According to r²SCAN, ZnCr2O4 [Fd-3m] has a calculated electronic band gap of 2.6 eV.

At the HSE06 level, Ba$_2$Cu(AsO$_4$)$_2$ [C2/m] shows a calculated electronic band gap of 4.2 eV.

According to GW (G0W0@r²SCAN), CdBeS2 [Pna21] (start: r²SCAN) has a calculated electronic band gap of 4.0 eV.

According to HSE06, NaBa$_{17}$Cr$_{12}$S$_{36}$ [C2] has a calculated electronic band gap of 0.0 eV.

At the HSE06 level, La$_2$Bi$_2$Ti$_3$O$_{12}$ [Pc] shows a calculated electronic band gap of 3.7 eV.

At the HSE06 level, CuC$_2$N$_4$H$_3$ [P2$_1$/c] shows a calculated electronic band gap of 3.8 eV.

According to HSE06, PdTe5 [P2/m] has a calculated electronic band gap of 0.0 eV.

At the r²SCAN level, Ti$_7$W$_6$O$_{30}$ [P3] shows a calculated electronic band gap of 0.0 eV.

At the HSE06 level, CoIn$_7$Ga$_8$Al$_{16}$O$_{48}$ [C2] shows a calculated electronic band gap of 2.1 eV.

At the HSE06 level, Er$_2$HfS$_5$ [Pnma] (remark: 4f levels left out) shows a calculated electronic band gap of 2.1 eV.

At the r²SCAN+rVV10 level, BiCuO$_2$ [P2$_1$/m] shows a calculated electronic band gap of 1.0 eV.

At the HSE06 level, zinc-blende ZnS [F-43m] shows a calculated electronic band gap of 3.4 eV. When ZnS (F-43m) is measured, the band gap is 3.66 eV (β).

According to r²SCAN, AlTa2O6 [P42/mnm] has a calculated electronic band gap of 0.7 eV.

According to r²SCAN+rVV10, hcp Hf [P63/mmc] (no spin) has a calculated electronic band gap of 0.0 eV. When Hf (hcp, P63/mmc) is measured, the band gap is 0 eV (a metal, no gap).

According to LDA, ZnTi$_4$N$_3$ [P6$_3$/mmc] has a calculated electronic band gap of 0.0 eV.

At the r²SCAN+rVV10 level, VCd3Zn4Sn8Sb16 [P1] shows a calculated electronic band gap of 0.0 eV.